Computed values

compound & space group & functional & cell volume per atom [Å3/atom] \\
\hline
WFeC & Pnma & r2SCAN & 10.4 \\
BaAl$_2$S$_4$ & No. 43 & r2SCAN & 25.6 \\
LuAgO$_2$ & No. 194 & r²SCANh & 15.6 \\
CsFeSiO$_4$ & No. 173 & r²SCAN+U+rVV10 & 16.9 \\